rVV10+SOC run on Hf2SnSe4Te2 (P3m1) finished: computed electronic band gap = 0.00 eV
r2SCANh run on LaGaO3 (P63/mmc) finished: computed electronic band gap = 4.10 eV; vs lab value: LaGaO3 (orthorhombic perovskite, Pnma): band gap = 4.4 eV
SOGGA run on PbTa2O6 (P4/mmm) finished: computed electronic band gap = 2.18 eV
hybrid DFT (HSE06) run on ZnS (P3m1), +2% biaxial strain in the (11-20) plane finished: computed electronic band gap = 3.18 eV; vs lab value: unstrained ZnS (zincblende, F-43m): band gap = 3.54 eV (300 K, direct)